First-principles data

AlCdPSe [R3m, No. 160] by DFT-PBEsol => m_h* (harmonic average over directions) 0.283 mₑ, arithmetic mean of the Voigt and Reuss shear moduli 28.48 GPa, Young's modulus (Voigt–Reuss–Hill average) 74.93 GPa, stiffness matrix element C11 107.6 GPa, stiffness matrix element C12 44.82 GPa
Hg₄Be₂TeSe₅ [Cm, No. 8], (001)-plane biaxial strain: -3% by PET-OMAD-S+D3(BJ) (machine-learned potential) (remark: without LO-TO splitting) => ω_max(Γ) 548 cm^-1
LaHS2 [P21/m], -3% uniaxial strain along [100], other dimensions held by DFT-r2SCAN (remark: without LO-TO splitting) => ω_max(Γ) 2679 cm^-1
AlMgSr₂ [P4mm, No. 99] by DFT-HSE06 (remark: doubtful) => average DOS within approximately ±0.2 eV of the Fermi level 0.616 states/eV per atom
W₃Si₂Ge₄ [C2, No. 5] by SevenNet-0 (machine-learned potential) => atomic volume 14.8 A^3/atom
Cu₃NCl₂I [Pm, No. 6] by DFT-PBEsol => atomic volume 19.5 A^3/atom
Sn₂ZnMgSe₃Te [Cm, No. 8] by vdW-DF2 => formation energy per atom -0.62 eV atom⁻¹
Mo₄NbSi [Amm2, No. 38], +2% uniaxial deformation along [001] by DFT-HSE06 (remark: without LO-TO splitting) => ω_max(Γ) 328 cm^-1
CuHg₃ [I4/mmm, No. 139] by DFT-HSE06 (remark: without LO-TO splitting) => ω_max(Γ) 101 cm^-1
α-nitrogen (N), pressure: 1 GPa by DFT (LDA) => atomic volume 15.5 A^3/atom
ZrCd [P4/nmm, No. 129] by vdW-DF-cx => average DOS within approximately ±0.2 eV of the Fermi level 0.740 states/eV per atom, average electron speed at the Fermi level 3.912 10⁵ m/s
InBa₅ [P4/mmm, No. 123] by r2SCAN+SOC => formation energy per atom -0.17 eV atom⁻¹
Ni₅Hf [Cmmm, No. 65], (100)-plane biaxial strain: +1.5% by PET-OMAD-S (machine-learned potential) => strain energy 4.009 meV atom⁻¹, average in-plane normal stress (+ tensile, − compressive) 3.506 GPa
MoBa₃O₆ [C2/m, No. 12] by HISS+SOC => theoretical energy gap 4.04 eV
Ga₃InP₂Sb₂ [Amm2, No. 38] by SevenNet-0 (machine-learned potential) => formation energy per atom -0.19 eV atom⁻¹
V₂ZrHfGe₂ [I4mm, No. 107], fixed HfZrNb₂Ge₂ cell by DFT-HSE06 (remark: without LO-TO splitting) => ω_max(Γ) 265 cm^-1
Ga₃InSb₂As₂ [R3m, No. 160] by vdW-DF2 => formation energy per atom -0.21 eV atom⁻¹
Al₄BNSb₄ [R3m, No. 160] by mBEEF => average DOS within approximately ±0.2 eV of the Fermi level 0.101 states/eV per atom
Hf2N2O [I4/mmm] by DFT-HSE06 => theoretical min. direct gap 3.387 eV
scheelite-type MoCaO₄ [I4₁/a, No. 88], (001)-plane biaxial strain: -1% by DFT-PBEsol => minimum optical phonon frequency ω_min at the Γ point (imaginary modes negative) 99.71 cm^-1, mean electronic dielectric constant ε_∞ 4.111, directionally averaged long-wavelength refractive index 2.027, Δn (n_e − n_o) 0.016 [measured: unstrained MoCaO4 (powellite, I41/a): size of the birefringence = 0.011 (at 589 nm); unstrained MoCaO4 (powellite, tetragonal, I41/a): refractive index = 1.974 (at 589 nm)]
BaZn2Ni [R-3m] by DFT-PBEsol (remark: without LO-TO splitting) => ω_max(Γ) 213 cm^-1
Ni₂ZrSc [Amm2, No. 38] by SevenNet-l3i5 (machine-learned potential) (remark: without LO-TO splitting) => ω_max(Γ) 208 cm^-1
CoMoVTi [F4̄3m, No. 216] by MACE-MPA-0 (machine-learned potential) => arithmetic mean of the Voigt and Reuss shear moduli 72.97 GPa, Young's modulus (Voigt–Reuss–Hill average) 194.5 GPa, stiffness matrix element C11 321.3 GPa, stiffness matrix element C12 130.3 GPa, stiffness matrix element C44 60.89 GPa, Poisson's ratio (Voigt–Reuss–Hill average) 0.333
MgGa2O4 [R3m] by WC => theoretical energy gap 2.54 eV